1. α-cristobalite SiO2(101) with 4.9 single silanols per nm², band of the bend of OH bonded to Hf and Sn (mixed with the bend of OH bonded to Si; the higher in wavenumber of 2 such; one mode per cell) at the reacting site after the step Sn-O-H* + HfCl4 → Sn-O-HfCl3* + HCl (earlier: SnCl4 binds at O-H and loses Cl as HCl, then H2O replaces the grafted group's Cl with OH, releasing HCl (three times)), 1.6 nm² cell: rev-vdW-DF2 (remark: not checked against measurements; the product may have lower forms) IR band intensity per simulation cell (electric field along the surface normal) 10 km/mol
2. an O vacancy with added H near the interface of Si4O5N2 on Si(001), 1.5 Å into the amorphous Si4O5N2 from interface 1: HISS (remark: one site in one model; the passivant doesn't stay bonded at the defect; not checked against measurements) binding energy E$_{b}$ with respect to a free H atom (E$_{F}$ at the Si VBM, E$_{b}$ > 0 if bound) 2.70 eV, E$_{bind}$ (isolated H atom reference, E$_{F}$ = E$_{V}$ + E$_{g}$/2 of Si, > 0 if bound) 1.99 eV, binding energy E$_{b}$ with respect to a free H atom (E$_{F}$ at the Si CBM, E$_{b}$ > 0 if bound) 2.32 eV
3. one adsorbed In atom on the bare (110) surface of NiAl: transition-state theory on RPBE with r2SCAN+rVV10's prefactor (remark: the same calculation in r2SCAN+rVV10 missed its lab check on barriers; only a scale, as the barrier is under 3 kT) Γ$_{hop}$ per path in the easiest direction at 25 °C 1e+12 s⁻¹, Γ$_{hop}$ per path in the easiest direction at 100 °C 1.1e+12 s⁻¹, Γ$_{hop}$ per path in the easiest direction at 250 °C 1.2e+12 s⁻¹, Γ$_{hop}$ per path in the easiest direction at 400 °C 1.3e+12 s⁻¹
4. unpassivated (10-10) face of wurtzite ZnO, ordered monolayer of the phosphonic acid C11H23O3P (R-PO(OH)2 → RPO3H* + H*, R = undec-10-enyl, H* on a surface anion), molecules packed at 2.98 per nm², 1 to a cell: BEEF-vdW on rev-vdW-DF2 geometries (remark: not checked against measurements) energy of reaction per attached molecule starting from the unfunctionalised substrate and the gas (negative if downhill) -3.59 eV
5. the reaction SiH3Cl* → SiH2Cl* + H* on Si-terminated tetragonal MoSi2(112) precovered with 1.8 C6H6 per nm², 1.65 nm² cell: optB88-vdW//rev-vdW-DF2 (remark: not checked against measurements; an adsorbed state may be short-lived) reaction energy relative to isolated adsorbed species, without coadsorbate interactions -0.70 eV
6. alpha-Ge, point defect P$_{\mathrm{i}}$, charge state -1, free-carrier scattering neglected, defect concentration 1 × 10²⁰ cm⁻³: PBEsol (partly with r2SCAN force constants) + T-matrix and Boltzmann transport (remark: the same calculation in r2SCAN missed its lab check on dopants that give free carriers; rough, as its electronic state depends on the k-points; the host's gap nearly or wholly closes in this functional; rough, as an atom is too loosely held to be harmonic; sensitive to a small gap between the defect's levels) mode-averaged phonon-defect scattering rate at ν = 0.5 THz 0.36 ns⁻¹, mode-averaged phonon-defect scattering rate at ν = 1 THz 85 ns⁻¹, mode-averaged phonon-defect scattering rate at ν = 1.5 THz 79 ns⁻¹, mode-averaged phonon-defect scattering rate at ν = 2 THz 91 ns⁻¹, mode-averaged phonon-defect scattering rate at ν = 3 THz 97 ns⁻¹, mode-averaged phonon-defect scattering rate at ν = 4 THz 22 ns⁻¹
7. wurtzite AlN [P63mc], Sc on Al's site next to Si on Al's site, charge -1, atom: Sc with 4 N at 2.05 to 2.16 Å and 1 Si at 2.59 Å, part of the defect: HSE06 ΔSCF on r2SCAN geometries (remark: such values missed their lab check, which had only other elements) Sc 2p XPS chemical shift vs. Sc on the Al site (q = 0) -1.86 eV
8. bare Ru(0001), ordered monolayer of the carboxylic acid C12H22O2 (R-COOH → RCOO* + ½ H2, R = undec-10-enyl), 5.29 molecules per nm², 1 per cell: rev-vdW-DF2 (remark: this kind of calculation missed its lab check; such changes were mostly too negative) work-function modification Δϕ due to the coating -1.53 eV